Computed values

MgZn3Ge2O8 in Cm / DFT-r2SCAN / ⟨ε∞⟩: 4.102 / n_avg (long-wavelength limit, mean over directions): 2.025
triclinic RbScGeBr₃Cl₃ in P1, no. 1 / DFT-HSE06 / theoretical E_gap: 4.1 eV